Computed values

Task: estimate the r2SCAN+rVV10 result for a GaNiZr$_{4}$(101) slab (space group P4/mcc) (slab thickness = 4.1 Å).
Answer: E$_{vac}$ − E$_{F}$ 3.67 eV

Task: estimate the optB88-vdW result for a Heusler SnPd$_{2}$Sc(110) slab (space group Fm$\bar{3}$m) (slab thickness = 11.5 Å).
Answer: E$_{vac}$ − E$_{F}$ 4.05 eV

Task: estimate the HSE06 hybrid DFT result for a TiSc$_{4}$Sb$_{5}$(001) slab (space group I4/mmm) (slab thickness = 14.4 Å).
Answer: E$_{vac}$ − E$_{F}$ 4.12 eV

Q: What does DFT (PBEsol) give for a Sn$_{3}$Pt$_{2}$MgSr$_{2}$(010) slab (space group Cm) (slab thickness = 4.4 Å)?
A: The E$_{vac}$ − E$_{F}$ is 3.41 eV.

Q: What does DFT (PBEsol) give for the (001) surface of FeB-type HfSi (space group Pnma) (5.2 Å film)?
A: The E$_{vac}$ − E$_{F}$ is 4.20 eV.

Q: What does r2SCAN meta-GGA give for the (010) surface of TaNb2Mo3 (space group Cmmm) (6.9 Å film)?
A: The E$_{vac}$ − E$_{F}$ is 4.75 eV.

Q: What does optB88-vdW give for a two-dimensional (2D) nanosheet of MoW$_{2}$Ta$_{2}$S$_{10}$ (space group Cm) (N = 2 layers) (remark: doubtful)?
A: The E$_{vac}$ − E$_{F}$ is 5.73 eV.

Task: estimate the HSEsol result for a Ga$_{4}$Mn$_{2}$Y(101) slab (space group I4/mmm) (slab thickness = 4.0 Å).
Answer: E$_{vac}$ − E$_{F}$ 4.62 eV